Calculated properties

1. CuScTi2S6 [P312]: r²SCAN crystal density 3.51 g/cm³, energy above the lowest-energy combination of other phases 50 meV atom⁻¹, cohesive energy of the solid 4.97 eV/atom
2. AlPO₄ [R-3]: r2SCAN+rVV10 crystal density 2.32 g/cm³, energy above the lowest-energy combination of other phases 43 meV atom⁻¹, cohesive energy of the solid 5.95 eV/atom; vs measured: AlPO4 (berlinite, P3121): density = 2.64 g/cm³ (natural crystal)
3. Li₅V₁₂O₃₀ [P2/m]: r²SCAN crystal density 3.53 g/cm³, energy above the lowest-energy combination of other phases 29 meV atom⁻¹, cohesive energy of the solid 5.72 eV/atom, total DOS at the Fermi energy 0.12 per eV per atom
4. TaNbSi [P-62m]: r²SCAN crystal density 10.24 g/cm³, cohesive energy of the solid 6.87 eV/atom, total DOS at the Fermi energy 0.932 per eV per atom
5. KIrSb [P4/nmm]: r2SCAN+rVV10 crystal density 7.33 g/cm³, energy above the lowest-energy combination of other phases 100 meV atom⁻¹, cohesive energy of the solid 4.06 eV/atom, total DOS at the Fermi energy 0.72 per eV per atom
6. 3R-CuAlO₂: r²SCAN crystal density 5.15 g/cm³, energy above the lowest-energy combination of other phases -28 meV atom⁻¹, cohesive energy of the solid 5.58 eV/atom; vs measured: density = 5.104 g/cm³ (rhombohedral, X-ray)
7. Hg₁₁Cd₁₅Te₂₀Se₆ [R3m]: r2SCAN+rVV10 crystal density 6.48 g/cm³, energy above the lowest-energy combination of other phases 39 meV atom⁻¹, cohesive energy of the solid 2.19 eV/atom
8. BiPtTe [P213]: r²SCAN crystal density 11.62 g/cm³, energy above the lowest-energy combination of other phases -7 meV atom⁻¹, cohesive energy of the solid 3.78 eV/atom, total DOS at the Fermi energy 0.47 per eV per atom; vs measured: BiPtTe (maslovite, Pa-3): density = 11.81 g/cm³ (calculated from X-ray cell)
9. PbGeO4 [I41/a]: r2SCAN+rVV10 crystal density 8.52 g/cm³, energy above the lowest-energy combination of other phases 74 meV atom⁻¹, cohesive energy of the solid 4.50 eV/atom
10. SrNb₂O₄ [Pbcm], spin-unpolarized: r²SCAN crystal density 5.95 g/cm³, cohesive energy of the solid 6.59 eV/atom
11. Ni₃Pt₅P₃ [I4₁md]: r²SCAN crystal density 13.47 g/cm³, energy above the lowest-energy combination of other phases 63 meV atom⁻¹, cohesive energy of the solid 5.17 eV/atom, total DOS at the Fermi energy 0.47 per eV per atom
12. Ge3O5(OH)2 [C2]: r2SCAN+rVV10 crystal density 5.36 g/cm³, energy above the lowest-energy combination of other phases 34 meV atom⁻¹, cohesive energy of the solid 4.73 eV/atom
13. Sc₃Hf₃C₅ [C2/m]: r²SCAN crystal density 7.82 g/cm³, energy above the lowest-energy combination of other phases 84 meV atom⁻¹, cohesive energy of the solid 7.09 eV/atom, total DOS at the Fermi energy 0.09 per eV per atom
14. SrCa₃Cd₂O₆ [C2/m]: r²SCAN crystal density 5.22 g/cm³, energy above the lowest-energy combination of other phases 18 meV atom⁻¹, cohesive energy of the solid 4.79 eV/atom
15. CaUB₄C₄ [P4/mnc]: r²SCAN crystal density 5.79 g/cm³, energy above the lowest-energy combination of other phases 37 meV atom⁻¹, cohesive energy of the solid 6.66 eV/atom, total DOS at the Fermi energy 0.11 per eV per atom
16. AlSi₂B₄O₅N₄(OH) [P-1]: r²SCAN crystal density 2.55 g/cm³, energy above the lowest-energy combination of other phases 17 meV atom⁻¹, cohesive energy of the solid 6.40 eV/atom
17. TiV₄O₅ [I4/m]: r2SCAN+U crystal density 5.37 g/cm³, energy above the lowest-energy combination of other phases 118 meV atom⁻¹
18. MgB₂C₂ [P222₁]: GGA-PBEsol crystal density 2.46 g/cm³, energy above the lowest-energy combination of other phases 20 meV atom⁻¹
19. ScRhMo₂O₈ [Immm]: r2SCAN+U crystal density 5.76 g/cm³, energy above the lowest-energy combination of other phases 27 meV atom⁻¹
20. Ti2AgC [P-3m1]: GGA-PBEsol crystal density 6.48 g/cm³, energy above the lowest-energy combination of other phases 22 meV atom⁻¹, total DOS at the Fermi energy 0.46 per eV per atom
21. Mg₂InGaI₆ [P2₁/m]: r2SCAN+rVV10 crystal density 4.74 g/cm³, energy above the lowest-energy combination of other phases 43 meV atom⁻¹, cohesive energy of the solid 2.68 eV/atom
22. VFe₇RuPd [P4mm]: r²SCAN crystal density 8.65 g/cm³, energy above the lowest-energy combination of other phases 50 meV atom⁻¹, cohesive energy of the solid 4.83 eV/atom, total DOS at the Fermi energy 0.63 per eV per atom
23. In₂AlSb₃ [I-4m2]: r2SCAN+rVV10 crystal density 5.26 g/cm³, energy above the lowest-energy combination of other phases 8 meV atom⁻¹, cohesive energy of the solid 3.11 eV/atom
24. YAgSb₂ [P4/nmm]: r²SCAN crystal density 7.43 g/cm³, energy above the lowest-energy combination of other phases -5 meV atom⁻¹, cohesive energy of the solid 3.72 eV/atom, total DOS at the Fermi energy 0.27 per eV per atom